Relaxed structures from a DFT study of interstitial H in amorphous In-W-Zn oxide (In:W:Zn = 3:1:2)

They can include metastable forms and reference structures, such as a clean host or a free molecule. Learned potentials proposed many of the starting structures, and made any amorphous part.

A periodic cell (HIn30O95W10Zn20, charge -1), relaxed in HSE06:
156
Lattice="12.6643 0 0 0 12.6643 0 0 0 12.6643" pbc="T T T"
O 4.23 3.2 0.021
O 9.165 0.668 0.073
O 5.433 9.445 0.108
O 2.098 4.557 0.186
O 10.553 11.02 0.239
In 1.939 12.01 0.32
O 3.21 0.991 0.447
Zn 5.198 1.145 0.36
In 8.064 2.499 0.391
W 2.387 2.789 0.397
O 5.511 11.851 0.44
O 8.204 10.12 0.729
W 4.908 7.762 0.847
In 8.114 5.901 0.982
O 0.753 10.343 1.029
O 9.295 4.131 1.231
W 9.869 9.261 1.317
O 4.3 6.06 1.407
Zn 10.322 0.123 1.491
O 3.314 8.573 1.548
In 5.462 4.167 1.641
Zn 12.614 5.225 1.589
In 1.189 8.278 1.564
O 6.32 2.145 1.739
O 8.996 7.775 1.736
In 6.428 10.532 1.893
O 1.806 2.594 2.062
O 11.755 3.534 2.122
O 1.36 6.349 2.251
O 11.393 9.187 2.277
O 5.851 8.127 2.366
O 2.057 11.967 2.478
O 11.792 0.136 2.642
O 9.268 1.919 2.555
O 6.956 5.392 2.607
Zn 3.025 10.234 2.833
O 9.583 10.727 2.804
O 11.378 6.294 2.915
In 0.031 10.92 2.944
W 10.208 3.393 2.95
O 7.366 12.223 3.124
O 4.049 3.939 3.206
In 3.103 5.819 3.187
O 4.812 10.573 3.273
In 2.433 1.103 3.404
H 7.466 9.771 3.376
O 1.394 9.269 3.466
In 6.388 1.302 3.65
O 9.548 4.8 3.86
In 6.764 6.938 3.883
O 4.355 1.016 4.038
W 8.596 11.228 4.224
W 10.566 6.59 4.428
O 8.916 7.261 4.443
O 10.952 2.721 4.55
O 4.814 6.194 4.524
In 11.737 0.72 4.704
O 6.723 2.963 4.797
O 9.511 12.589 4.806
O 1.083 1.489 4.854
Zn 1.003 8.076 4.936
O 12.095 11.285 4.895
O 11.621 8.011 4.973
In 5.321 9.729 5.027
In 5.028 4.121 5.079
O 2.083 6.47 5.073
O 6.984 11.029 5.38
O 2.16 11.446 5.441
O 6.473 8.123 5.519
O 9.271 9.952 5.495
Zn 4.334 0.411 5.837
O 10.978 5.577 5.905
O 3.576 8.88 5.973
O 6.317 0.674 6.121
Zn 1.57 4.969 6.107
Zn 3.878 6.935 6.083
In 11.338 9.941 6.155
O 3.372 4.236 6.343
Zn 8.094 8.68 6.424
O 4.551 11.143 6.533
In 10.928 3.403 6.615
O 1.099 9.227 6.709
W 2.627 10.385 6.693
O 11.854 1.289 6.813
In 7.321 2.487 6.807
In 1.259 1.774 6.924
O 9.347 2.082 6.883
O 6.147 4.335 7.025
O 3.27 1.31 7.089
O 0.399 3.776 7.055
W 6.67 11.712 7.186
O 8.505 7.138 7.506
O 8.293 12.2 7.542
O 11.137 8.533 7.671
O 6.889 9.959 7.742
O 4.631 6.5 7.812
O 0.473 6.221 7.868
In 10.448 6.497 7.94
O 11.216 11.335 7.913
In 10.189 0.534 8.037
In 6.794 6.133 8.022
In 4.277 4.292 8.246
O 9.991 4.513 8.193
O 2.225 11.152 8.257
O 5.705 12.484 8.534
In 0.441 8.25 8.671
O 7.537 2.247 8.856
O 2.246 3.84 8.873
O 1.454 0.999 9.021
W 0.79 4.797 9.03
Zn 10.482 9.885 9.039
In 3.619 0.857 9.056
In 0.284 11.888 9.332
O 4.671 2.596 9.42
O 2.39 8.314 9.413
Zn 8.728 3.697 9.451
O 6.493 7.596 9.629
O 7.115 4.86 9.718
In 4.366 7.512 9.673
Zn 7.082 9.468 9.665
O 11.468 0.859 9.773
O 12.225 3.768 9.757
O 11.335 7.091 9.84
O 12.356 9.879 9.87
In 7.038 0.629 9.998
O 9.021 12.601 10.044
O 9.054 9.495 10.247
O 4.855 9.693 10.186
Zn 0.284 1.986 10.265
O 4.384 5.272 10.255
O 1.334 5.809 10.408
O 4.312 12.465 10.73
In 5.708 3.632 10.925
Zn 9.78 7.747 10.915
O 6.803 11.19 10.853
Zn 7.137 6.33 10.988
Zn 10.078 1.283 11.058
O 9.381 3.08 11.233
Zn 2.392 8.841 11.296
Zn 12.449 6.698 11.435
O 0.596 11.925 11.425
W 4.892 10.926 11.511
O 6.525 1.745 11.642
Zn 3.042 5.64 11.613
O 8.964 6.21 11.726
In 8.789 11.267 11.688
O 3.782 7.477 11.792
O 1.155 2.195 11.934
In 12.245 10.119 11.982
O 3.131 10.521 12.032
Zn 10.257 4.563 12.065
O 0.751 8.219 12.153
O 10.645 8.587 12.465
O 6.813 4.3 12.648
O 11.824 5.388 12.561
O 6.356 6.969 12.661

A periodic cell (HIn30O95W10Zn20, charge +1), relaxed in r2SCAN:
156
Lattice="12.6643 0 0 0 12.6643 0 0 0 12.6643" pbc="T T T"
O 9.141 0.651 0.013
O 4.214 3.232 0.022
O 6.797 4.296 -0.001
O 5.413 9.473 0.03
Zn 5.135 1.17 0.335
O 2.117 4.658 0.256
O 10.507 11.005 0.292
In 1.917 12.04 0.336
In 8.039 2.478 0.402
W 2.345 2.861 0.388
O 5.439 11.895 0.389
O 3.162 1.043 0.497
W 4.923 7.779 0.835
O 8.165 10.111 0.758
In 8.096 5.876 0.94
O 0.765 10.343 1.029
O 9.288 4.122 1.219
W 9.839 9.216 1.319
Zn 10.323 0.195 1.421
O 4.365 6.122 1.493
Zn 12.582 5.234 1.645
In 1.222 8.297 1.566
O 3.361 8.624 1.589
O 6.291 2.093 1.727
In 5.456 4.133 1.675
O 8.987 7.7 1.708
In 6.343 10.574 1.779
O 1.663 2.63 2.02
O 11.719 3.549 2.197
O 1.316 6.379 2.3
O 6.005 8.303 2.311
O 11.382 9.206 2.263
O 9.21 1.896 2.509
O 2.039 11.986 2.502
O 11.737 0.122 2.605
O 6.947 5.374 2.598
O 11.336 6.318 2.893
Zn 3.038 10.288 2.855
In 0.034 10.927 2.943
W 10.136 3.396 2.961
O 9.342 10.361 3.006
O 7.383 12.047 3.099
O 3.96 3.898 3.173
In 3.06 5.811 3.196
In 2.422 1.184 3.346
O 4.843 10.62 3.285
O 1.417 9.293 3.487
In 6.376 1.182 3.611
In 6.74 6.935 3.844
O 9.488 4.831 3.858
O 4.332 1.017 4.011
W 10.533 6.593 4.425
O 8.903 7.336 4.444
W 8.642 11.243 4.382
O 4.781 6.193 4.504
O 10.813 2.698 4.59
O 6.687 2.96 4.65
In 11.737 0.744 4.661
O 9.535 0.013 4.792
O 1.062 1.526 4.822
Zn 0.958 8.036 4.862
O 12.067 11.3 4.879
In 4.96 4.083 5.041
O 11.625 8.009 4.974
In 5.248 9.68 5.04
O 2.049 6.479 5.092
O 7.003 10.917 5.326
O 6.494 8.128 5.488
O 2.192 11.456 5.492
O 9.315 10.025 5.692
Zn 4.264 0.358 5.784
O 10.953 5.559 5.906
O 6.336 0.635 5.994
Zn 1.483 5.003 6.136
Zn 3.819 6.864 6.089
O 3.569 8.846 6.082
In 11.436 9.904 6.177
O 3.315 4.286 6.332
Zn 8.106 8.673 6.438
O 4.61 11.157 6.502
In 7.267 2.501 6.62
In 10.893 3.376 6.649
O 1.028 9.264 6.73
W 2.575 10.335 6.742
O 11.816 1.278 6.79
In 1.252 1.771 6.899
O 3.295 1.362 7.046
O 9.271 2.055 7.021
O 6.125 4.291 6.968
O 0.362 3.752 7.067
W 6.614 11.692 7.159
O 8.496 7.131 7.503
O 8.271 12.185 7.47
O 11.142 8.496 7.698
O 6.865 9.95 7.731
O 0.488 6.183 7.85
O 4.629 6.471 7.795
In 10.448 6.484 7.923
O 11.294 11.265 7.925
In 10.234 0.402 7.993
In 6.771 6.129 7.967
In 4.242 4.277 8.231
O 9.925 4.513 8.198
O 2.314 11.154 8.32
H 8.423 1.974 8.471
O 5.697 12.534 8.496
In 0.406 8.176 8.741
O 7.55 2.249 8.833
O 2.225 3.77 8.905
In 3.596 0.878 9.024
O 1.432 0.991 8.989
W 0.772 4.757 9.043
Zn 10.497 9.846 9.051
O 4.743 2.59 9.385
O 2.379 8.301 9.405
In 0.324 11.852 9.361
Zn 8.738 3.919 9.588
In 4.357 7.519 9.65
O 6.484 7.618 9.599
Zn 7.096 9.469 9.649
O 7.046 4.869 9.703
O 11.449 0.818 9.755
O 12.165 3.751 9.753
O 11.36 7.043 9.856
O 12.366 9.852 9.911
O 8.958 12.627 9.982
In 6.937 0.58 10.055
O 4.794 9.714 10.098
Zn 0.242 1.965 10.236
O 4.326 5.295 10.25
O 9.059 9.487 10.248
O 1.31 5.797 10.42
O 4.325 12.522 10.707
O 6.791 11.156 10.83
Zn 7.138 6.378 10.948
Zn 9.785 7.716 10.897
Zn 10.05 1.282 10.999
In 5.631 3.679 10.968
O 9.36 3.077 11.229
Zn 2.358 8.84 11.278
Zn 12.435 6.671 11.486
W 4.831 10.917 11.452
O 0.538 11.972 11.462
O 6.492 1.777 11.636
Zn 2.991 5.679 11.594
O 8.968 6.152 11.654
In 8.782 11.258 11.676
O 1.177 2.312 11.836
O 3.784 7.505 11.823
In 12.217 10.115 12.013
O 3.069 10.537 11.973
Zn 10.287 4.517 12.086
O 0.75 8.195 12.162
O 10.627 8.558 12.448
O 11.847 5.328 12.589
O 6.368 6.983 12.631

A periodic cell (HIn30O95W10Zn20, charge +1), relaxed in HSE06:
156
Lattice="12.6643 0 0 0 12.6643 0 0 0 12.6643" pbc="T T T"
O 9.137 0.664 0.021
O 4.217 3.202 0.029
O 5.407 9.477 0.023
O 2.14 4.612 0.237
Zn 5.134 1.177 0.323
O 10.486 11.003 0.286
In 1.901 12.017 0.324
O 3.141 1.022 0.416
In 8.038 2.486 0.391
W 2.345 2.825 0.394
O 5.423 11.894 0.38
W 4.935 7.787 0.822
O 8.149 10.135 0.759
In 8.1 5.872 0.947
O 0.745 10.324 1.034
O 9.278 4.111 1.226
W 9.81 9.237 1.319
Zn 10.322 0.199 1.43
O 4.367 6.144 1.486
In 1.267 8.29 1.54
Zn 12.588 5.252 1.642
O 3.373 8.627 1.569
O 6.297 2.103 1.721
In 5.459 4.144 1.663
O 8.975 7.719 1.686
In 6.329 10.592 1.771
O 1.737 2.606 2.046
O 11.727 3.552 2.2
O 1.349 6.38 2.28
O 6.006 8.307 2.279
O 11.312 9.255 2.29
O 9.248 1.899 2.514
O 2.039 11.975 2.476
O 11.74 0.099 2.618
O 6.939 5.399 2.589
Zn 3.037 10.279 2.843
O 11.35 6.321 2.913
In 0.028 10.907 2.945
W 10.158 3.389 2.964
O 9.251 10.348 3.015
O 7.344 12.067 3.125
O 4.008 3.942 3.183
In 3.083 5.826 3.194
O 4.846 10.588 3.28
In 2.403 1.132 3.378
O 1.408 9.275 3.464
In 6.34 1.199 3.599
O 9.51 4.817 3.849
In 6.737 6.969 3.817
O 4.315 0.992 4.017
W 10.534 6.591 4.427
O 8.907 7.308 4.423
W 8.611 11.251 4.389
O 4.803 6.219 4.506
O 10.832 2.693 4.589
In 11.734 0.727 4.663
O 6.677 2.943 4.663
O 1.056 1.487 4.842
O 9.534 12.659 4.771
Zn 0.954 8.023 4.853
O 12.067 11.285 4.882
In 5.003 4.129 5.039
O 11.611 8.003 4.981
O 2.063 6.468 5.08
In 5.243 9.725 5.063
O 6.509 8.185 5.428
O 6.991 10.96 5.352
O 2.2 11.426 5.484
O 9.297 10.039 5.689
Zn 4.274 0.381 5.814
O 10.936 5.564 5.904
O 6.323 0.654 6.039
Zn 1.526 4.968 6.115
Zn 3.834 6.878 6.09
O 3.584 8.859 6.097
In 11.412 9.907 6.176
O 3.366 4.298 6.327
Zn 8.086 8.68 6.446
O 4.605 11.171 6.53
In 7.276 2.502 6.621
In 10.898 3.378 6.645
O 1.038 9.245 6.714
W 2.566 10.326 6.741
O 11.807 1.278 6.788
In 1.229 1.752 6.916
O 9.277 2.064 7.032
O 0.372 3.745 7.05
O 6.155 4.296 6.971
O 3.258 1.347 7.067
W 6.618 11.713 7.184
O 8.489 7.126 7.499
O 8.266 12.204 7.482
O 11.148 8.497 7.691
O 6.866 9.976 7.742
O 4.654 6.472 7.797
O 0.48 6.18 7.857
In 10.443 6.491 7.92
O 11.288 11.268 7.93
In 10.244 0.406 7.998
In 6.784 6.119 7.991
In 4.263 4.287 8.227
O 9.949 4.52 8.194
O 2.26 11.132 8.303
H 8.424 1.969 8.455
O 5.712 12.547 8.516
In 0.406 8.18 8.732
O 7.562 2.242 8.829
O 2.237 3.796 8.87
In 3.589 0.908 9.038
O 1.432 0.979 9.011
W 0.781 4.759 9.027
Zn 10.504 9.836 9.057
O 4.732 2.607 9.386
O 2.38 8.278 9.392
In 0.311 11.846 9.376
Zn 8.751 3.909 9.579
In 4.361 7.508 9.649
O 6.48 7.61 9.605
O 12.193 3.741 9.726
O 7.055 4.859 9.706
Zn 7.098 9.465 9.658
O 11.448 0.813 9.756
O 11.349 7.056 9.847
O 12.369 9.845 9.915
O 8.957 12.62 9.999
In 6.957 0.584 10.06
O 4.793 9.713 10.111
O 4.34 5.289 10.244
Zn 0.247 1.958 10.255
O 9.059 9.492 10.257
O 1.31 5.776 10.41
O 4.311 12.497 10.68
O 6.781 11.168 10.841
Zn 9.792 7.721 10.922
Zn 10.048 1.282 11.006
In 5.628 3.676 10.968
Zn 7.135 6.364 10.953
O 9.371 3.083 11.228
Zn 2.366 8.837 11.261
W 4.826 10.921 11.443
Zn 12.442 6.67 11.469
O 0.518 11.944 11.47
O 6.497 1.784 11.622
Zn 2.999 5.674 11.592
O 8.958 6.161 11.675
In 8.772 11.259 11.676
O 3.79 7.501 11.81
O 1.117 2.298 11.902
In 12.203 10.099 12.021
O 3.074 10.542 11.972
Zn 10.284 4.525 12.106
O 0.758 8.197 12.156
O 10.627 8.571 12.47
O 11.845 5.347 12.591
O 6.356 6.982 12.627
O 6.79 4.297 12.66

A periodic cell (HIn30O95W10Zn20, charge +1), relaxed in r2SCAN:
156
Lattice="12.6643 0 0 0 12.6643 0 0 0 12.6643" pbc="T T T"
O 9.088 0.587 0.038
O 6.78 4.263 0.038
O 5.428 9.449 0.034
O 4.147 3.321 0.08
O 10.498 10.97 0.309
In 1.92 12.049 0.308
Zn 5.127 1.128 0.38
In 8.002 2.438 0.425
W 2.309 2.897 0.403
O 2.018 4.722 0.427
O 5.419 11.864 0.428
O 3.144 1.082 0.45
W 4.94 7.794 0.838
O 8.16 10.066 0.772
In 8.053 5.898 0.942
O 0.768 10.344 0.979
O 9.279 4.19 1.251
W 9.86 9.187 1.325
Zn 10.313 0.137 1.42
O 4.366 6.123 1.516
In 1.304 8.33 1.456
Zn 12.663 5.279 1.585
O 3.392 8.632 1.616
In 5.471 4.13 1.721
O 8.997 7.68 1.716
O 6.284 2.075 1.768
In 6.369 10.58 1.809
O 1.635 2.559 2.016
O 11.762 3.561 1.999
O 6.028 8.294 2.311
O 11.409 9.132 2.26
O 9.29 1.883 2.41
O 1.262 6.501 2.482
O 2.076 11.956 2.47
O 11.772 0.038 2.551
O 6.968 5.373 2.638
W 10.2 3.401 2.805
O 11.326 6.217 2.944
Zn 3.06 10.278 2.885
In 0.048 10.854 2.903
O 9.406 10.379 2.98
O 7.439 12.064 3.095
O 3.992 3.895 3.221
In 3.117 5.811 3.212
In 2.487 1.143 3.321
O 4.867 10.607 3.302
O 1.425 9.259 3.443
In 6.44 1.195 3.683
In 6.739 6.954 3.863
O 4.385 0.994 3.993
O 9.585 4.69 3.96
O 11.024 2.584 4.335
Zn 0.817 7.673 4.349
O 8.914 7.257 4.418
W 8.712 11.252 4.374
O 4.827 6.199 4.548
W 10.502 6.475 4.471
In 11.831 0.637 4.599
O 6.788 2.962 4.731
O 9.6 0.029 4.79
O 1.135 1.457 4.803
O 12.143 11.229 4.855
O 11.643 7.861 5.017
In 5.066 4.087 5.076
O 2.128 6.467 5.083
In 5.285 9.724 5.075
O 7.099 10.932 5.319
O 6.53 8.175 5.486
O 2.329 11.457 5.562
O 9.39 10.013 5.655
Zn 4.269 0.357 5.771
O 6.37 0.676 5.984
Zn 1.646 4.957 6.093
O 10.852 5.489 6.065
Zn 3.87 6.908 6.122
In 11.177 3.323 6.249
O 3.617 8.893 6.222
In 11.494 9.918 6.212
O 3.414 4.229 6.336
Zn 8.105 8.768 6.483
O 4.781 11.213 6.483
O 11.853 1.256 6.712
In 7.361 2.502 6.763
In 1.31 1.741 6.871
O 0.454 3.755 6.929
W 2.608 10.348 6.86
O 3.342 1.377 7.048
O 9.463 2.519 7.036
O 6.175 4.298 7.018
O 0.976 9.526 7.022
W 6.658 11.764 7.151
O 8.315 12.371 7.407
O 8.467 7.19 7.485
O 11.097 8.561 7.721
O 0.504 6.243 7.835
O 4.636 6.438 7.825
O 7.016 10.037 7.755
H 9.509 4.018 7.871
O 11.192 11.407 7.934
In 10.157 0.654 7.993
In 6.813 6.095 8.011
In 10.387 6.554 7.956
In 4.275 4.232 8.262
O 2.708 11.295 8.375
O 9.475 4.748 8.53
O 5.738 12.522 8.52
O 7.592 2.17 8.818
O 2.195 3.828 8.839
In 0.363 8.245 8.772
In 3.585 0.753 8.997
O 1.386 0.981 8.954
W 0.772 4.846 9.017
Zn 10.398 9.98 9.021
O 2.368 8.307 9.385
In 0.14 11.968 9.383
O 4.616 2.546 9.456
O 12.09 3.826 9.565
O 6.476 7.602 9.609
Zn 7.071 9.46 9.648
O 11.405 0.984 9.748
In 4.337 7.458 9.678
Zn 8.41 3.649 9.771
O 6.855 4.825 9.782
O 11.335 7.062 9.836
O 12.295 9.931 9.901
In 7.009 0.621 10.036
O 9.001 12.549 10.026
O 4.785 9.683 10.124
Zn 0.253 2.095 10.159
O 4.212 5.283 10.308
O 9.032 9.474 10.254
O 1.265 5.778 10.473
O 4.316 12.505 10.738
O 6.769 11.162 10.844
Zn 9.74 7.73 10.896
In 5.511 3.639 11.027
Zn 7.105 6.343 10.953
Zn 10.025 1.244 11.057
Zn 2.389 8.886 11.229
O 9.331 3.039 11.363
Zn 12.388 6.718 11.469
W 4.851 10.92 11.451
O 0.486 12.03 11.47
O 6.449 1.751 11.665
Zn 2.93 5.678 11.692
O 8.936 6.159 11.656
In 8.751 11.223 11.702
O 1.182 2.446 11.774
O 3.752 7.503 11.861
In 12.197 10.137 11.991
O 3.076 10.537 11.995
Zn 10.25 4.564 12.059
O 0.764 8.216 12.095
O 10.636 8.536 12.442
O 11.784 5.413 12.596
O 6.353 6.953 12.632

A periodic cell (HIn30O95W10Zn20, charge +1), relaxed in HSE06:
156
Lattice="12.6643 0 0 0 12.6643 0 0 0 12.6643" pbc="T T T"
O 9.079 0.6 0.05
O 6.768 4.268 0.027
O 5.411 9.453 0.033
O 4.15 3.279 0.076
O 10.471 10.965 0.307
In 1.902 12.027 0.309
O 3.124 1.056 0.41
Zn 5.123 1.133 0.368
In 7.993 2.447 0.41
W 2.313 2.862 0.407
O 2.041 4.676 0.4
O 5.405 11.863 0.419
W 4.949 7.802 0.829
O 8.139 10.089 0.782
In 8.05 5.897 0.949
O 0.751 10.32 0.991
O 9.261 4.178 1.261
W 9.83 9.205 1.332
Zn 10.31 0.131 1.425
In 1.329 8.315 1.444
O 4.363 6.138 1.499
Zn 12.663 5.273 1.581
O 3.395 8.623 1.604
In 5.472 4.141 1.699
O 8.975 7.701 1.706
O 6.29 2.086 1.76
In 6.353 10.603 1.805
O 1.698 2.545 2.038
O 11.754 3.546 1.991
O 6.022 8.293 2.287
O 11.345 9.163 2.289
O 9.31 1.882 2.424
O 1.291 6.489 2.461
O 2.074 11.937 2.459
O 11.773 0.005 2.558
O 6.955 5.395 2.629
W 10.207 3.391 2.803
Zn 3.056 10.259 2.874
In 0.04 10.826 2.913
O 11.345 6.193 2.97
O 9.344 10.387 2.983
O 7.408 12.078 3.122
O 4.046 3.937 3.224
In 3.148 5.825 3.204
In 2.479 1.092 3.343
O 4.869 10.572 3.297
O 1.412 9.23 3.429
In 6.421 1.214 3.673
In 6.746 6.985 3.839
O 4.38 0.979 3.993
O 9.6 4.67 3.955
O 11.044 2.58 4.327
Zn 0.82 7.632 4.338
O 8.926 7.225 4.407
W 8.695 11.264 4.38
O 4.851 6.231 4.546
W 10.509 6.46 4.48
In 11.831 0.628 4.585
O 6.802 2.948 4.738
O 9.6 0.022 4.773
O 1.131 1.423 4.81
O 12.145 11.222 4.86
O 11.642 7.831 5.027
In 5.136 4.137 5.057
O 2.141 6.421 5.072
In 5.292 9.759 5.09
O 7.1 10.966 5.341
O 6.555 8.225 5.433
O 9.39 10.032 5.648
O 2.335 11.444 5.571
Zn 4.294 0.392 5.797
O 6.37 0.696 6.017
Zn 1.721 4.849 6.033
O 10.828 5.478 6.068
Zn 3.875 6.918 6.119
In 11.179 3.317 6.232
O 3.629 8.906 6.221
In 11.486 9.944 6.229
O 3.496 4.205 6.311
Zn 8.102 8.776 6.487
O 4.796 11.229 6.494
O 11.841 1.247 6.698
In 7.382 2.512 6.764
In 1.277 1.701 6.878
O 0.461 3.738 6.891
W 2.617 10.35 6.864
O 9.479 2.528 7.048
O 6.221 4.32 7.011
O 0.989 9.54 7.04
O 3.296 1.356 7.062
W 6.671 11.784 7.165
O 8.32 12.386 7.414
O 8.471 7.193 7.492
O 11.103 8.579 7.718
O 4.651 6.436 7.823
O 7.023 10.062 7.761
H 9.541 4.052 7.881
O 0.425 6.257 7.853
In 10.167 0.662 7.988
In 6.824 6.102 8.027
In 10.398 6.571 7.957
O 11.189 11.418 7.957
In 4.309 4.236 8.246
O 2.737 11.289 8.364
O 9.513 4.766 8.548
O 5.753 12.527 8.529
O 7.59 2.174 8.811
O 2.216 3.904 8.764
In 0.359 8.266 8.776
In 3.572 0.76 9
O 1.37 0.959 8.968
W 0.774 4.864 8.991
Zn 10.398 9.973 9.038
O 4.596 2.556 9.445
O 2.361 8.283 9.384
In 0.102 11.976 9.426
O 12.127 3.814 9.532
O 6.464 7.597 9.613
In 4.333 7.442 9.677
Zn 7.065 9.46 9.654
O 11.389 0.991 9.751
Zn 8.418 3.653 9.757
O 6.854 4.82 9.777
O 11.314 7.1 9.842
O 12.292 9.936 9.921
In 7.017 0.632 10.033
O 4.777 9.684 10.14
O 8.985 12.55 10.05
Zn 0.253 2.095 10.171
O 4.224 5.276 10.301
O 9.021 9.487 10.271
O 1.258 5.764 10.455
O 4.304 12.488 10.717
Zn 9.735 7.742 10.924
O 6.752 11.168 10.857
In 5.502 3.633 11.016
Zn 7.091 6.328 10.96
Zn 10.008 1.251 11.064
Zn 2.396 8.881 11.226
O 9.322 3.049 11.365
W 4.843 10.924 11.443
Zn 12.386 6.717 11.457
O 0.453 12.012 11.5
O 6.447 1.759 11.648
Zn 2.935 5.674 11.682
O 8.919 6.169 11.678
In 8.729 11.231 11.71
O 1.151 2.416 11.818
O 3.758 7.499 11.849
In 12.18 10.12 12.012
O 3.073 10.547 11.994
Zn 10.236 4.577 12.078
O 0.767 8.213 12.099
O 10.628 8.547 12.47
O 11.786 5.417 12.593
O 6.344 6.957 12.634

A periodic cell (HIn30O95W10Zn20, charge +1), relaxed in r2SCAN:
156
Lattice="12.6643 0 0 0 12.6643 0 0 0 12.6643" pbc="T T T"
O 4.194 3.311 0.026
O 6.824 4.259 0.008
O 5.475 9.443 0.022
O 9.176 0.664 0.052
O 10.492 10.996 0.27
In 1.935 12.062 0.318
Zn 5.127 1.133 0.353
In 8.003 2.428 0.368
W 2.356 2.921 0.391
O 2.078 4.743 0.404
O 5.438 11.857 0.445
O 3.162 1.085 0.503
O 8.165 10.07 0.722
W 5.008 7.784 0.821
In 8.125 5.812 0.928
O 0.744 10.375 1.012
Zn 10.471 0.095 1.298
O 9.304 3.946 1.287
W 9.805 9.181 1.321
In 1.414 8.398 1.443
O 4.415 6.118 1.503
Zn 12.658 5.409 1.616
O 3.478 8.646 1.636
O 6.28 2.075 1.742
In 5.484 4.124 1.687
O 9.031 7.621 1.695
In 6.384 10.564 1.835
O 1.615 2.601 1.984
O 11.805 3.779 2.315
O 6.095 8.285 2.304
O 11.287 9.327 2.321
O 1.322 6.569 2.447
O 2.058 11.996 2.493
O 11.763 0.134 2.599
O 7.011 5.35 2.617
O 9.181 1.864 2.671
O 11.392 6.442 2.936
Zn 3.087 10.35 2.914
W 10.206 3.529 2.981
In 0.067 10.936 2.953
O 9.056 10.116 3.057
O 7.387 12.075 3.112
O 3.981 3.881 3.181
In 3.125 5.806 3.181
In 2.412 1.21 3.33
O 4.892 10.576 3.348
H 9.263 1.229 3.411
O 1.454 9.327 3.435
In 6.334 1.172 3.656
O 9.576 4.921 3.869
In 6.778 6.929 3.856
O 4.3 0.973 4.009
Zn 0.906 7.753 4.362
W 8.617 11.173 4.409
O 10.826 2.668 4.52
O 4.813 6.189 4.521
W 10.598 6.721 4.475
O 8.946 7.392 4.478
O 9.57 12.639 4.644
In 11.767 0.727 4.701
O 6.688 2.915 4.729
O 1.069 1.548 4.819
O 12.118 11.313 4.891
O 11.721 8.106 4.993
In 4.989 4.07 5.075
O 2.078 6.428 5.067
In 5.243 9.617 5.105
O 7.021 10.868 5.334
O 6.526 8.092 5.523
O 2.267 11.473 5.583
O 9.37 10.056 5.744
Zn 4.195 0.319 5.785
O 10.99 5.633 5.91
O 6.301 0.591 6
Zn 1.498 4.977 6.131
Zn 3.803 6.845 6.11
O 3.536 8.846 6.185
O 3.321 4.277 6.333
In 11.51 9.966 6.252
Zn 8.115 8.703 6.507
O 4.686 11.141 6.492
In 10.904 3.397 6.627
O 11.829 1.294 6.799
O 9.311 2.071 6.78
In 7.281 2.442 6.752
In 1.255 1.799 6.905
W 2.599 10.355 6.863
O 3.296 1.395 7.048
O 6.11 4.277 7
O 0.964 9.527 7.044
O 0.346 3.781 7.062
W 6.572 11.698 7.173
O 8.485 7.122 7.528
O 8.238 12.212 7.466
O 11.098 8.519 7.722
O 6.892 9.941 7.737
O 4.608 6.443 7.813
O 0.501 6.233 7.878
In 10.102 0.546 8.005
In 6.761 6.101 7.973
In 10.427 6.487 7.965
O 11.19 11.365 7.961
In 4.232 4.218 8.241
O 9.93 4.503 8.177
O 2.681 11.292 8.387
O 5.671 12.489 8.54
O 7.564 2.204 8.811
In 0.375 8.226 8.782
O 2.192 3.794 8.891
In 3.568 0.761 9.003
O 1.389 0.973 8.978
Zn 10.419 9.901 9.034
W 0.774 4.822 9.068
O 4.647 2.539 9.426
Zn 8.678 3.689 9.427
O 2.39 8.323 9.379
In 0.156 11.952 9.389
O 6.476 7.59 9.615
O 11.413 0.955 9.74
O 7.064 4.834 9.703
In 4.351 7.472 9.668
Zn 7.062 9.45 9.65
O 12.142 3.843 9.781
O 11.371 7.053 9.881
O 12.309 9.918 9.914
In 7.002 0.632 9.989
O 8.998 12.578 10.021
O 4.788 9.697 10.138
Zn 0.257 2.054 10.195
O 4.323 5.269 10.281
O 9.029 9.458 10.265
O 1.344 5.81 10.469
O 6.774 11.183 10.832
O 4.29 12.509 10.768
In 5.656 3.636 10.929
Zn 7.185 6.333 10.925
Zn 9.793 7.723 10.923
Zn 10.034 1.297 11.017
O 9.329 3.086 11.224
Zn 2.419 8.885 11.222
Zn 12.455 6.688 11.5
W 4.861 10.93 11.468
O 0.497 12.03 11.486
O 6.466 1.729 11.646
Zn 3.027 5.651 11.665
O 9.004 6.133 11.68
In 8.761 11.233 11.662
O 1.248 2.441 11.764
O 3.794 7.499 11.857
Zn 10.318 4.515 11.954
In 12.21 10.127 12.005
O 3.093 10.524 12.041
O 0.795 8.227 12.11
O 10.664 8.545 12.474
O 11.791 5.384 12.621
O 6.415 6.939 12.62
